Task: estimate the r²SCAN result for tetragonal Y₂ScPd₅Al₂ in P4/mbm.
Answer: V/N 18.2 Å³ per atom

Q: What does r2SCAN+rVV10 give for tetragonal Cs₃PdBr₅ in P4/mbm?
A: The V/N is 38.5 Å³ per atom.

Q: What does r²SCAN give for trigonal La₃Cu₂Zn₂P₄ in P3̄m1?
A: The V/N is 20.0 Å³ per atom.

Task: estimate the r²SCAN result for orthorhombic La₂Ir₂Au in Immm.
Answer: V/N 22.6 Å³ per atom

Q: What does r2SCAN+U+rVV10 give for KLiFe2I8 in C2/m?
A: The V/N is 40.1 Å³ per atom.

Q: What does r2SCAN+rVV10 give for monoclinic RbTlHfSe₃ in P2₁/m?
A: The V/N is 29.1 Å³ per atom.

Q: What does r²SCAN give for rhombohedral tricalcium arsenate in R3̄m?
A: The V/N is 12.5 Å³ per atom.

Task: estimate the r2SCAN+rVV10 result for monoclinic CeYBr₅ in P2₁/m.
Answer: V/N 30.0 Å³ per atom